First-principles data

densified amorphous SiO2, reaction Si-O + H2O → Si-OH + H-O of one molecule with one Si-O bond, at one 1.62 Å bond picked as typical, with the attacked Si bonded to 4 O, and the leaving O to 2 Si at an angle of 137° to the bond; r2SCAN on r2SCAN+rVV10 geometries (remark: not checked against measurements; the glass is a bond-switching model; other bonds change too); energy of the pre-reaction complex relative to the gas-phase molecule and the bare glass: -0.22 eV
the gas-phase dissociation CF3NO⁺ → CF3N⁺ (rearranged) + O, parent molecule: trifluoronitrosomethane; ωB97M-V//ωB97X-D3(BJ) (remark: not checked against measurements); ΔE_diss(0 K): 6.27 eV
a-In–Ga–Zn–O with cation ratio In:Ga:Zn = 4:2:3, Zn atom (bonded to 4 O at 1.93 to 2.00 Å) (the higher in coupling of 2 such), non-defective cell, melt-quench realization 3; LAK on r2SCAN geometries (remark: such values missed their lab check; a learned potential made the glass); ⁶⁷Zn quadrupolar coupling constant C_Q: 13.2 MHz
SiCl3OCH(CH3)2 adsorbate on a Si/Ti-terminated (131) slab of C54-type TiSi2 (bulk axes a < b < c); rev-vdW-DF2 (remark: this method missed its lab check on binding energies); harmonic Gibbs free energy of adsorption at 10 Pa and 200 °C: 0.20 eV; harmonic Gibbs free energy of adsorption at 10 Pa and 300 °C: 0.48 eV; harmonic Gibbs free energy of adsorption at 10 Pa and 400 °C: 0.76 eV
the gas-phase dissociative ionization e⁻ + AlMe3(thf) → AlMe2(thf) + CH3⁺ + 2 e⁻, thf: tetrahydrofuran; ωB97M-V//ωB97X-D3(BJ) (remark: not checked against measurements); 0 K thermochemical threshold energy: 13.56 eV
Al–ligand bond scission on Al-terminated Al3Ta(110) (Al(CH3CH(CH2)CH3)(CH3O)* → Al(CH3O)* + CH3CH(CH2)CH3*); rev-vdW-DF2 (remark: this method puts whole depositions too far uphill); energy change of the surface reaction, each species adsorbed on its own: 0.87 eV
β-Si3N4(0001) with 6.0 NH2 and 6.0 NH per nm², band of the symmetric N-H stretch of weakly hydrogen-bonded NH2 bonded to Si (the lower in wavenumber of 2 such; 2 modes per cell) at the reacting site after the step N-H* + MoCl5 → N-MoCl4* + HCl, 1.5 nm² cell; GGA-PBEsol (remark: the product may have lower forms); bond length averaged over the stretching bonds: 1.028 Å
Si(100)-(2×1) with one OH and one H per dimer, all OH on the same side of the dimer row, reaction O-H* + O-HfCl3* → (O)2HfCl2* + HCl (later ligand exchange; following O-H* + HfCl4 → O-HfCl3* + HCl; the grafted Hf is bonded to one O and one OH of the surface), 1.18 nm² simulation cell; HSE06-D3(BJ)//r2SCAN+rVV10 (remark: r2SCAN+rVV10 missed its lab check on barriers); barrier height: 0.69 eV; ΔE‡_rev (adsorbed products): 0.35 eV; overall barrier height, largest energy difference between any state and a later, higher one, counting desorption: 0.81 eV